First-principles data

Task: estimate the MACE-MPA-0 (machine-learned potential) result for monoclinic Ce₄IrSeS₂ (P2/m, monoclinic).
Answer: enthalpy of formation -1.6 eV atom⁻¹

Q: What does HSE06+D3(BJ) give for trigonal Ta₂SnS₂Se₄ (P3m1, trigonal) (remark: doubtful: it includes the strain energy of another functional's geometry)?
A: The enthalpy of formation is -0.7 eV atom⁻¹.

Q: What does PET-MAD-S 1.6 (machine-learned potential) give for La2C2N4ClF (Pm)?
A: The enthalpy of formation is -1.7 eV atom⁻¹.

Q: What does DFT (r2SCAN) give for Sr3Nb2TiO9 (P-3m1)?
A: The enthalpy of formation is -3.2 eV atom⁻¹.

Task: estimate the RPA@r²SCAN result for ZnPd2In (Fm-3m) (remark: doubtful: it includes the strain energy of another functional's geometry).
Answer: enthalpy of formation -0.6 eV atom⁻¹

Task: estimate the DFT (LDA) result for orthorhombic SrPd₂B₂ (Fddd, orthorhombic) (remark: doubtful: it includes the strain energy of another functional's geometry).
Answer: enthalpy of formation -0.3 eV atom⁻¹

Q: What does DFT-PBEsol give for trigonal PbSiSb₂ (P3m1, trigonal)?
A: The enthalpy of formation is 0.3 eV atom⁻¹.

Task: estimate the MACE-MPA-0 (machine-learned potential) result for YRu2BP (Cmcm).
Answer: enthalpy of formation -0.7 eV atom⁻¹

Task: estimate the LAK result for tetragonal RbKTiCl₆ (I4̄, tetragonal).
Answer: enthalpy of formation -2.2 eV atom⁻¹

Q: What does DFT-PBEsol give for cubic Pb₂ZnWO₆ (Fm3̄m, cubic)?
A: The enthalpy of formation is -1.6 eV atom⁻¹.

Q: What does PET-OMAD-S (machine-learned potential) give for rhombohedral Mg₆S₅Se (R3m, rhombohedral)?
A: The enthalpy of formation is -1.4 eV atom⁻¹.

Q: What does r²SCAN+rVV10 give for trigonal Sc₂CI₂ (P3̄m1, trigonal) (remark: doubtful: it includes the strain energy of another functional's geometry)?
A: The enthalpy of formation is -1.3 eV atom⁻¹.